DFT results

* tetragonal O6Sc2Sr3 (space group I4/mmm, No. 139), biaxially strained by +2.4% in the (001) plane: SevenNet-l3i5 (machine-learned potential) total energy per atom referenced to zero strain 10.87 meV atom⁻¹, ⟨σ_∥⟩ (tension positive) 4.576 GPa